MnCo₄Ni₄, slab model of the (100) surface, about 11 Å thick (on the ordered crystal's own axes), with Fe for the outermost Ni
functional: HSEsol
density of states N(E) averaged over approximately EF ± 0.2 eV: 0.213 states/eV per atom
spin polarisation near the Fermi level: 8.00 %
maximum atom-resolved spin moment: 3.850 μB

InAl₄As₄Sb (R3m, no. 160)
functional: DFT-PBEsol
calculated smallest direct gap: 0.523 eV

Co3PdNi2 (P4/mmm)
functional: DFT-PBEsol
density of states N(E) averaged over approximately EF ± 0.2 eV: 1.226 states/eV per atom
spin polarisation near the Fermi level: -75.10 %
maximum atom-resolved spin moment: 1.762 μB

MgCdZn₂O₄ (I-4, no. 82), Cu replacing Cd, 1 in 5
functional: DFT-PBEsol
net spin magnetic moment per cell: 1 μB
maximum atom-resolved spin moment: 0.566 μB

Sr₄S₃(10-11) surface (R-3m, no. 166), 7.3 Å film
functional: DFT-r2SCAN
workfunction: 3.32 eV

BaMgAuAg (R3m, no. 160), neutral missing Ba atom, 32-atom cell
functional: DFT-r2SCAN
density of states N(E) averaged over approximately EF ± 0.4 eV: 0.452 states/eV per atom

Zr₂Pt₄S₆AsSe₅ (Cm, no. 8), far pair
functional: GFN1-xTB (tight binding)
remark: doubtful: it includes the strain energy of another functional's geometry
pair interaction energy E_int (negative values indicate attraction): 0.215 eV

Zr₄TiZn (P4/mmm, no. 123)
functional: DFT-PBEsol
bulk modulus B: 103 GPa

Sc2PBi (R-3m), (11-20) surface, 7.6 Å film
functional: BEEF-vdW
density of states N(E) averaged over approximately EF ± 0.2 eV: 0.345 states/eV per atom

Ba2RhBiN (P4/mmm), B substituting for N, 1 in 6
functional: SOGGA
remark: doubtful: it includes the strain energy of another functional's geometry
energy of substitution: 2.67 eV

Ba₂NiSbO₆ (Fm-3m, no. 225), Sn replacing Sb, 1 in 4
functional: PBEsol+DMFT
largest lasting magnetic moment of any d shell in the paramagnetic regime: 0.953 μB
highest instantaneous on-site magnetic moment of the d electrons: 1.481 μB

TaMo3Se7Te (P1), P substituting for Se (site 1 of 7), 1 in 14
functional: r2SCAN+D3(BJ)
energy of substitution: 1.27 eV

AgHg₂BSe₄(100) surface (I-4, no. 82), 11.5 Å film
functional: DFT-r2SCAN
electron affinity: 4.90 eV

YSc₃In₂N₆ (P-3m1, no. 164), neutral missing In atom, 36-atom cell, from the pure elements
functional: DFT-HSE06
remark: doubtful: it includes the strain energy of another functional's geometry
E_form: 6.49 eV

Co₃Zn (P4/mmm, no. 123), neutral missing Co atom (next to 12 Co), 32-atom cell
functional: DFT-PBEsol
average outward relaxation of the first-neighbor shell around the defect: -0.045 angstrom
maximum host-atom displacement: 0.078 angstrom

Pd₅Al₃ (Pbam, no. 55), Li replacing Al (8-fold site), 1 in 12
functional: DFT-r2SCAN
a-axis lattice constant: 5.367 angstrom
cell parameter along the b axis: 10.50 angstrom
lattice parameter c: 4.026 angstrom
average nearest-neighbor distance at the 8-coordinate dopant site: 2.566 angstrom
relative change in volume per atom: -0.779 %